Simulation summary

According to DFT (PBEsol), Rb2HgGeSe4 (I-42m) has an average ε∞ of 6.138 and an isotropically averaged refractive index n(λ → ∞) of 2.478.
At the SevenNet-l3i5+D3(BJ) (machine-learned potential) level, LaY3O4F4 (I4mm) shows a heat of formation of -3.93 eV per atom.
According to DFT (PBEsol), HfInN2 (P4/mmm) has a longitudinal acoustic velocity (polycrystalline average) of 5.375 km s⁻¹, a transverse acoustic velocity vT in polycrystalline form of 2.736 km s⁻¹ and a Debye temperature from elastic constants of 396.3 K.
At the DFT-LDA level, Pd1 Pt6 Ti1 (P4/mmm) (biaxial ε∥ = -2%, (001) plane) shows a near-Fermi-level density of states (DOS, window half-width ≈ 0.2 eV) of 0.909 states/eV per atom.
According to PET-OMAD-S (machine-learned potential), ordered Rb0.5Li0.5GaS2 (I-4) (biaxial ε∥ = +2%, (100) plane) has an energy difference ΔE with respect to the unstrained lattice of 2.875 meV/atom and a direction-averaged in-plane stress σip (positive for tension) of 0.952 GPa.
According to r2SCAN+D3(BJ)-ATM, Br3 Li1 Sn1 (P2_1/m) (applied [100]–[010] shear of +3.38%) has a static dielectric constant ε0 of 19.0.
At the r2SCAN meta-GGA level, MgZnCd2TeSe3 (Cm) (remark: doubtful) shows a static dielectric constant ε0 of 9.5.
According to r2SCAN meta-GGA, ordered Ge0.75Si0.25O2 (R-3) has a density ρ of 6.256 g/cm^3, an average distance from each atom to its closest neighbor of 1.842 Å, a unit-cell parameter a of 6.501 Å, a c-axis lattice parameter of 8.137 Å and an average Ge-site bond length (6 nearest neighbors) of 1.919 Å.
At the r2SCAN meta-GGA level, Mg2Zr3TiO10 (Cm) shows a max. Γ phonon freq. (computed cell) of 742.4 cm-1 and an alloy formation enthalpy from the Cmcm parent compounds MgTi2O5 and MgZr2O5 of 13.91 meV/atom.
According to HSE06 hybrid DFT, Ca2 S5 Zn3 (R3m) has a calculated bandgap of 3.11 eV.
According to r2SCAN meta-GGA, monoclinic CaGe2O5 (biaxial ε∥ = -1%, (001) plane) has an energy difference ΔE with respect to the unstrained lattice of 1.964 meV/atom and a direction-averaged in-plane stress σip (positive for tension) of -2.801 GPa.
According to r2SCAN+rVV10, ordered Hf0.5Ti0.5SeTe (P-3m1) has a cell volume per atom of 26.1 Å3/atom.
At the rVV10 level, HgSbO2F (P21/m) (on the lattice of CdSbO2F) shows an average distance from each atom to its closest neighbor of 2.116 Å and an average Hg-site bond length (4 nearest neighbors) of 2.296 Å.
At the PET-OMat-S (machine-learned potential) level, XA-type Fe2CoSi (biaxial ε∥ = -0.75%, (001) plane) shows an energy difference ΔE with respect to the unstrained lattice of 1.034 meV/atom and a direction-averaged in-plane stress σip (positive for tension) of -2.012 GPa.
At the DFT (PBEsol) level, K3 Lu3 S2 Se4 (C2/m) shows an average ε∞ of 5.509 and an isotropically averaged refractive index n(λ → ∞) of 2.347.
At the r2SCAN meta-GGA level, GaSn2 (C2/m) shows a near-Fermi-level density of states (DOS, window half-width ≈ 0.2 eV) of 0.456 states/eV per atom, a mean Fermi speed of 11.78 10⁵ m/s, an orientationally averaged unscreened plasma frequency of 9.823 eV and a bulk resistivity × MFP, directional mean of 7.324 10⁻¹⁶ Ω m².